| Formula | System | Method | Remark | ⟨ε_∞⟩ |
|---|---|---|---|---|
| monoclinic P21/c HfO2 co-doped with Ba (3.12%) and Mo (3.12%) on the cation sublattice | σ = 0, single SQS configuration, Hf30BaMoO64 | DFT-r2SCAN | not checked against measurements | 4.71 |